Simulation summary

1. C40 chromium disilicide [P6222, hexagonal], (10-11)-oriented surface, terminated by half a layer of Si, with Si beneath: r2SCAN work function 4.86 eV [experimental value: CrSi2 (P6222): work function = 3.78 eV]
2. Ni2Ta9S6 [P-62m, hexagonal], (11-20)-oriented surface, terminated by half a layer of S, with TaS (out of Ta2S), 2 Ta, half a layer of S and Ta beneath: r2SCAN work function 4.21 eV
3. Mg7Sn [I4/mmm], (101) surface, ending in Mg over Sn: r2SCAN work function 3.73 eV
4. full-Heusler Ni2MnSb, (100)-oriented surface, MnSb-terminated, with 2 Ni beneath: r2SCAN work function 3.88 eV
5. CuAu-type MgIn, (100)-oriented surface, terminated by half a layer of Mg, with In beneath: r2SCAN work function 3.69 eV
6. SnRuS [P21/c, monoclinic], (11-1)-oriented surface, S-terminated, with Sn beneath: r2SCAN work function 4.65 eV
7. Co7Ni3 [Amm2, orthorhombic], (001)-oriented surface, CoNi-terminated, with 2 Co beneath: r2SCAN work function 4.55 eV
8. NdNi2In [Pmma, orthorhombic], (101)-oriented surface, Ni-terminated, with In beneath: r2SCAN work function 4.21 eV